Computed values

Formula  Space group  Theory  Average electron effective mass [m0]
Cd$_3$ZnTe$_4$  No. 160  BLYP  0.06